Calculated properties

Within HISS, the (11-20) facet of trigonal CoPd4Ni3 (P3m1, No. 156) (6.6 Å thick film) is found to have a calculated energy band gap of 0.0 eV. The (010) facet of orthorhombic ZrTi2WN2 (Amm2, No. 38) (6.9 Å thick film) was studied in r²SCAN, where its calculated energy band gap equals 0.0 eV. Within BLYP, orthorhombic CsAu2P (Cmcm, No. 63) is found to have a calculated energy band gap of 1.1 eV. The (11-20) facet of hexagonal SrGaSi (P-6m2, No. 187) (10.4 Å thick film) was studied in HSE06, where its calculated energy band gap equals 0.0 eV. The (100) facet of tetragonal LaMnRuP2 (I-4m2, No. 119) (8.0 Å thick film) was studied in HSE06, where its calculated energy band gap equals 0.0 eV. Within PBEsol, orthorhombic Cr2ZnN (Cmcm, No. 63) is found to have a calculated energy band gap of 0.0 eV. Within HISS, the (110) surface of Pt5Ag4 (I4/mmm) (12.0 Å film) is found to have a calculated energy band gap of 0.0 eV. Within HSE06, the (110) facet of tetragonal Ba4Mg5Y (P4/mmm, No. 123) (11.6 Å thick film) is found to have a calculated energy band gap of 0.0 eV. The (100) surface of Cu8P (I4/mmm) (15.1 Å film) was studied in TM, where its calculated energy band gap equals 0.0 eV. Within HSE06, the (11-20) surface of BaNiF6 (R-3m) (7.3 Å film) is found to have a calculated energy band gap of 4.3 eV. The (010) facet of monoclinic Cs2NH5 (Cm, No. 8) (8.8 Å thick film) was studied in HSE06, where its calculated energy band gap equals 3.2 eV. Within r2SCAN+rVV10, the (11-20) surface of Cd2Zn3STe4 (R3m) (8.6 Å film) is found to have a calculated energy band gap of 2.0 eV. Within HSE06, the (11-20) surface of In3Te2 (R-3m) (6.5 Å film) is found to have a calculated energy band gap of 0.0 eV. Within N12-SX, the (111) surface of Ba2OsH6 (Fm-3m) (4.6 Å film) is found to have a calculated energy band gap of 1.8 eV. Within HISS, the (001) facet of orthorhombic TiTa6W5 (Immm, No. 71) (6.8 Å thick film) is found to have a calculated energy band gap of 0.0 eV. The (010) surface of La2NiRuO6 (P21/c) (5.6 Å film) was studied in r2SCAN+rVV10, where its calculated energy band gap equals 0.6 eV.